Calculated properties

Calculations on Pu5AgHg2 in P2/m with r2SCAN yield a mass density of 13.56 g cm⁻³, a signed distance to the hull of all other phases (positive above) of 45 meV/atom, an atomization energy per atom of 2.67 eV atom⁻¹ and a density of states at the Fermi energy of 1.28 per eV per atom.
Calculations on Ru2VO4F2 in Pc with r2SCAN+U yield a mass density of 5.98 g cm⁻³, a signed distance to the hull of all other phases (positive above) of 81 meV/atom and a density of states at the Fermi energy of 0.24 per eV per atom.